Simulation summary

According to r2SCAN, Cr2Ti3 (space group R-3m, no. 166) (cell parameters taken from Ti3Mo2) has a lowest zone-center optical phonon frequency (negative if imaginary) of 92.55 cm-1.

According to PBEsol, AsBi2In5P2 (space group R3m, no. 160) (cell parameters taken from In5P2AsSb2) has a lowest zone-center optical phonon frequency (negative if imaginary) of 12.76 cm-1.

At the r2SCAN+D3(BJ) level, S5V2 (space group P21/m, no. 11) ((001)-plane biaxial strain: +1%, cell clamped out of plane) shows a lowest zone-center optical phonon frequency (negative if imaginary) of 59.07 cm-1.

At the r2SCAN level, Be2Cd4SeTe5 (space group P3m1, no. 156) shows a lowest zone-center optical phonon frequency (negative if imaginary) of 20.42 cm-1, an average κL at 300 K of 3.329 W/m·K and an isotropic average of the lattice thermal conductivity tensor at 300 K in the absence of isotopic disorder of 3.385 W/m·K.

At the rev-vdW-DF2 level, Hf2CrIn (space group P4/mmm) shows a lowest zone-center optical phonon frequency (negative if imaginary) of 80.73 cm-1.

According to r2SCAN, As2Ga7Sb5 (space group R3m, no. 160) (at 4 gigapascals) has a lowest zone-center optical phonon frequency (negative if imaginary) of 28.89 cm-1.

According to MACE-MPA-0 (machine-learned potential), rhombohedral BiFeO3 (space group R3c, no. 161) has a lowest zone-center optical phonon frequency (negative if imaginary) of 82.22 cm-1.

According to PBEsol, FNPbSnSr6 (space group F-43m, no. 216) (cell parameters taken from Ca6SnPbNF) has a lowest zone-center optical phonon frequency (negative if imaginary) of 34.67 cm-1.

According to PBEsol, Al2GaLaN4 (space group Pmm2, no. 25) has a lowest zone-center optical phonon frequency (negative if imaginary) of 107.3 cm-1, a mean clamped-ion dielectric constant of 6.929 and a direction-averaged n(0) of 2.632.

At the HSEsol level, Li4RaSb2 (space group R-3m, no. 166) (-1% isotropic strain within the (0001) plane) shows a lowest zone-center optical phonon frequency (negative if imaginary) of 61.92 cm-1.

At the r2SCAN level, Br4Cs3Rb (space group Cmmm, no. 65) (uniaxial ε_[001] = +3%, ε⊥ = 0) shows a lowest zone-center optical phonon frequency (negative if imaginary) of 24.39 cm-1, a mean clamped-ion dielectric constant of 2.400 and a direction-averaged n(0) of 1.549.

At the r2SCAN level, As2B3InSb2 (space group R3m, no. 160) shows a lowest zone-center optical phonon frequency (negative if imaginary) of 45.75 cm-1.

According to r2SCAN, CsO2Tl (space group R-3m, no. 166) (-0.75% isotropic strain within the (0001) plane) has a lowest zone-center optical phonon frequency (negative if imaginary) of 51.99 cm-1, a mean clamped-ion dielectric constant of 5.066 and a direction-averaged n(0) of 2.251.

According to PBEsol, BeTe2Zn (space group R3m, no. 160) has a lowest zone-center optical phonon frequency (negative if imaginary) of 52.56 cm-1, an average κL at 300 K of 21.65 W/m·K, a basal-plane (⊥ c) lattice thermal conductivity at T = 300 K of 23.09 W/m·K, a phonon thermal conductivity along the c-axis at 300 K of 18.78 W/m·K and an isotropic average of the lattice thermal conductivity tensor at 300 K in the absence of isotopic disorder of 23.68 W/m·K.

According to PET-OMat-S (machine-learned potential), Mo4Ni3 (space group P6/mmm, no. 191) has a lowest zone-center optical phonon frequency (negative if imaginary) of 83.39 cm-1.

At the PBEsol level, wurtzite CdTe (space group P63mc) shows a lowest zone-center optical phonon frequency (negative if imaginary) of 27.03 cm-1.

According to PBEsol, Hg4MgSTe4 (space group I-4m2, no. 119) (-0.75% isotropic strain within the (001) plane) has a lowest zone-center optical phonon frequency (negative if imaginary) of 13.81 cm-1.

According to r2SCAN+D3(BJ), Pt5S3Se5Te2 (space group P3m1, no. 156) (at 2 gigapascals) has a lowest zone-center optical phonon frequency (negative if imaginary) of 19.78 cm-1.

According to PBEsol, Hg5S2Te3 (space group Imm2, no. 44) (remark: metallic, and in good metals electrons carry most of the heat; the lattice part leaves out scattering by electrons, so may be too high) has a lowest zone-center optical phonon frequency (negative if imaginary) of 16.98 cm-1, an average κL at 300 K of 0.757 W/m·K and an isotropic average of the lattice thermal conductivity tensor at 300 K in the absence of isotopic disorder of 0.759 W/m·K.

According to r2SCAN+rVV10, CrGa2S4 (space group P-3m1, no. 164) (+1.5% isotropic strain within the (0001) plane) (remark: doubtful) has a lowest zone-center optical phonon frequency (negative if imaginary) of -271.8 cm-1.

According to SevenNet-l3i5 (machine-learned potential), Ag3LaNi2 (space group P6/mmm, no. 191) has a lowest zone-center optical phonon frequency (negative if imaginary) of 27.20 cm-1.

At the r2SCAN level, B6FeTi2 (space group R-3m, no. 166) shows a lowest zone-center optical phonon frequency (negative if imaginary) of 197.1 cm-1.

According to LDA, WC-type MoN (space group P-6m2) (+1.2% shear strain between [11-20] and [0001]) has a lowest zone-center optical phonon frequency (negative if imaginary) of 508.6 cm-1.

At the PET-OMat-S (machine-learned potential) level, TiAl3-type InPd3 (space group I4/mmm, no. 139) (+1.5% [110] uniaxial strain) shows a lowest zone-center optical phonon frequency (negative if imaginary) of 121.6 cm-1.

At the r2SCAN level, O2ScY (space group R-3m, no. 166) shows a lowest zone-center optical phonon frequency (negative if imaginary) of 146.9 cm-1.

According to PET-OMat-S (machine-learned potential), B2AsN (space group P-4m2) (at 8 GPa) has a lowest zone-center optical phonon frequency (negative if imaginary) of 296.6 cm-1.

At the PBEsol level, CGe3Pb4 (space group P-4m2, no. 115) (-3% isotropic strain within the (001) plane) shows a lowest zone-center optical phonon frequency (negative if imaginary) of 20.33 cm-1.

According to PBEsol, Al2GaN3 (space group P3m1, no. 156) (at 4.5 gigapascals) has a lowest zone-center optical phonon frequency (negative if imaginary) of 142.9 cm-1, an average κL at 300 K of 146.8 W/m·K, a basal-plane (⊥ c) lattice thermal conductivity at T = 300 K of 176.4 W/m·K, a phonon thermal conductivity along the c-axis at 300 K of 87.39 W/m·K and an isotropic average of the lattice thermal conductivity tensor at 300 K in the absence of isotopic disorder of 155.4 W/m·K.

At the r2SCAN level, P2W (space group C2/m, no. 12) (-3% isotropic strain within the (100) plane) shows a lowest zone-center optical phonon frequency (negative if imaginary) of 139.2 cm-1.

According to PBEsol, Hg2Mg4SeTe5 (space group P3m1, no. 156) (uniaxial ε_[11-20] = +1.6%, ε⊥ = 0) has a lowest zone-center optical phonon frequency (negative if imaginary) of 15.47 cm-1.

At the PET-OMAD-S (machine-learned potential) level, Na2S2Se2SiZn (space group Fmm2, no. 42) shows a lowest zone-center optical phonon frequency (negative if imaginary) of 54.56 cm-1.

At the PBEsol level, AlHfNi6 (space group P-6m2, no. 187) shows a lowest zone-center optical phonon frequency (negative if imaginary) of 101.6 cm-1.